Calculations on Sn substituting for Te in Cu2CdGeTe4 (I-42m) (1 in 16) with N12 (remark: doubtful: it includes the strain energy of another functional's geometry) yield a substitution energy E_sub of 1.26 eV.
Calculations on La substituting for Eu in EuHCl (P4/nmm) (1 in 8) with PET-OMat-S (machine-learned potential) yield a substitution energy E_sub of 0.61 eV.
Calculations on a Zn dopant on an Al site (Zn(Al)) in Cu2GaAlSe4 (I-42m, tetragonal) (1-in-5 replacement) with r2SCAN yield a substitution energy E_sub of 0.76 eV.
Calculations on an Al dopant on an In site (Al(In)) in Mg2NbRh4In (P4/mmm, tetragonal) (1-in-4 replacement) with PBEsol yield a substitution energy E_sub of -0.95 eV.